Simulation summary

Q: What does DFT-r2SCAN give for tetragonal Ni2Pd3Cu2Ag [P-4m2]?
A: The calculated band-gap energy is 0.00 eV.

Q: What does G0W0 with spin-orbit coupling give for orthorhombic BeBrF [Pbcm]?
A: The calculated band-gap energy is 8.44 eV.

Q: What does DFT-HSE06 give for triclinic Rb2Se2O7 [P1]?
A: The calculated band-gap energy is 5.39 eV.

Q: What does DFT-HSE06 give for orthorhombic BeScON [Pca21]?
A: The calculated band-gap energy is 1.88 eV.

Q: What does GW (G₀W₀@HSE06) give for tetragonal Na2Cd3S6 [P-4m2] (start: HSE06)?
A: The calculated band-gap energy is 1.82 eV.

Q: What does r2SCAN+U give for hexagonal Cu5FeRh6O13 [P-6m2]?
A: The calculated band-gap energy is 0.94 eV.

Q: What does DFT-r2SCAN give for orthorhombic MoCrSi [Pnma]?
A: The calculated band-gap energy is 0.00 eV.

Task: estimate the DFT-HSE06 result for orthorhombic SbTeBr [Pnma].
Answer: calculated band-gap energy 1.47 eV

Task: estimate the DFT-HSE06 result for tetragonal AlF3 [P41212].
Answer: calculated band-gap energy 8.66 eV
Experiment gives AlF3 (R-3c) a band gap of 11.0 eV (approximate value).

Task: estimate the r2SCAN+rVV10 result for La3AlO [Pm-3m].
Answer: calculated band-gap energy 0.00 eV

Task: estimate the DFT-r2SCAN result for triclinic MgNb2Si [P-1].
Answer: calculated band-gap energy 0.00 eV

Q: What does DFT-HSE06 give for BeCN2 [P63cm]?
A: The calculated band-gap energy is 3.44 eV.

Q: What does DFT-HSE06 give for P3N5 [P21/c]?
A: The calculated band-gap energy is 4.47 eV.
In the lab, P3N5 (amorphous) shows an optical gap of 5.1 eV (film, approximate value).

Q: What does DFT-r2SCAN give for triclinic Mg2Ta2O7 [P-1] (spin-restricted)?
A: The calculated band-gap energy is 4.03 eV.

Q: What does DFT-HSE06 give for tetragonal K2Ba2OTe2 [I4/mmm]?
A: The calculated band-gap energy is 3.21 eV.

Q: What does DFT-r2SCAN give for rhombohedral Li6SeS3 [R-3]?
A: The calculated band-gap energy is 2.73 eV.

Task: estimate the DFT-r2SCAN result for monoclinic BaNi2Fe2N4 [Pm].
Answer: calculated band-gap energy 0.00 eV

Q: What does r2SCAN+rVV10 give for triclinic LaBN2 [P-1]?
A: The calculated band-gap energy is 2.41 eV.

Q: What does DFT-HSE06 give for orthorhombic Mg2HgCdTe4 [Pmn21]?
A: The calculated band-gap energy is 1.93 eV.

Task: estimate the DFT-r2SCAN result for CrTe2 [Pa-3].
Answer: calculated band-gap energy 0.00 eV

Q: What does DFT-PBEsol give for tetragonal Ti2WMn2C2 [I4/mmm]?
A: The calculated band-gap energy is 0.00 eV.

Q: What does DFT-HSE06 give for tetragonal Er2MoO5 [P42/m] (remark: 4f levels left out)?
A: The calculated band-gap energy is 1.44 eV.

Q: What does r2SCAN+rVV10 give for monoclinic Sc3AlTe6 [Cm] (spin-restricted)?
A: The calculated band-gap energy is 0.56 eV.

Q: What does DFT-r2SCAN give for orthorhombic NbInSn [Fddd]?
A: The calculated band-gap energy is 0.00 eV.